Computed values

At the HSE level, X1-Nd₂O₅Si (remark: 4f levels left out) shows a calculated least direct gap of 6.44 eV.
At the HSE level, Cl₄FInK₂ in P4/mmm, no. 123 shows a calculated least direct gap of 4.91 eV and a calculated band gap with spin-orbit coupling of 4.86 eV.
According to HSE, AgBF₂O in P2₁/c, no. 14 has a calculated least direct gap of 4.28 eV and a calculated band gap with spin-orbit coupling of 4.16 eV.
At the HSE level, CaCl₆Pt in C2/c, no. 15 shows a calculated least direct gap of 3.28 eV, a calculated band gap with spin-orbit coupling of 3.30 eV and a calculated least direct gap with spin-orbit coupling of 3.30 eV.
According to HSE, AmLi₇O₆ in R3, no. 146 has a calculated least direct gap of 2.98 eV.
According to HSE, CuO₃Ti in P1̄, no. 2 has a calculated least direct gap of 3.65 eV.
According to HSE, CrF₆KMn in P3̄1c, no. 163 has a calculated least direct gap of 5.11 eV.
According to r²SCAN, Sr2PdH4 in Pnma has a calculated least direct gap of 2.23 eV.
According to HSE, CeCl₆MgRb in P3̄1c, no. 163 has a calculated least direct gap of 4.85 eV.
According to HSE, Mg₃O₄Zn in R3̄m, no. 166 has a calculated least direct gap of 5.23 eV and a calculated band gap with spin-orbit coupling of 5.19 eV.
According to HSE, C₁₃H₁₁CoNO₆ in P1̄, no. 2 has a calculated least direct gap of 3.58 eV.
At the HSE level, CoNbRbSe₃ in P2₁/m, no. 11 shows a calculated least direct gap of 1.21 eV.
At the HSE level, C₁₀H₂₄Cl₂GeP₂ in C2/c, no. 15 shows a calculated least direct gap of 4.87 eV and a calculated band gap with spin-orbit coupling of 4.82 eV.
At the HSE level, Cs₂S₈SrU₃ in R3m, no. 160 shows a calculated least direct gap of 2.57 eV.
According to HSE, C₁₅H₁₂Cl₂N₂ in P1̄, no. 2 has a calculated least direct gap of 4.09 eV and a calculated band gap with spin-orbit coupling of 4.01 eV.
At the r²SCAN level, Li₈O₆Os in P1̄, no. 2 shows a calculated least direct gap of 0.73 eV and a calculated band gap with spin-orbit coupling of 0.56 eV.
At the r2SCAN+rVV10 level, AuInS2 in Ibam shows a calculated least direct gap of 1.93 eV and a calculated band gap with spin-orbit coupling of 1.70 eV.
According to HSE, C13H10N4O in P-1 has a calculated least direct gap of 2.99 eV and a calculated band gap with spin-orbit coupling of 2.98 eV.
According to HSE, Li6CuCl8 in I4/mmm has a calculated least direct gap of 2.34 eV.
According to HSE, CaCuCrSe3 in P21/m has a calculated least direct gap of 1.12 eV.
At the HSE level, BaCa₂Te₃ in P3̄m1, no. 164 shows a calculated least direct gap of 3.00 eV, a calculated band gap with spin-orbit coupling of 1.84 eV and a calculated least direct gap with spin-orbit coupling of 2.76 eV.
At the HSE level, C₁₂H₁₂BF₂N₃O in P1̄, no. 2 shows a calculated least direct gap of 3.39 eV and a calculated band gap with spin-orbit coupling of 3.37 eV.
According to HSE, C6H11N3O3 in P21 has a calculated least direct gap of 6.46 eV and a calculated band gap with spin-orbit coupling of 6.21 eV.
According to HSE, GaSi3C3N in Pm has a calculated least direct gap of 4.21 eV and a calculated band gap with spin-orbit coupling of 3.60 eV.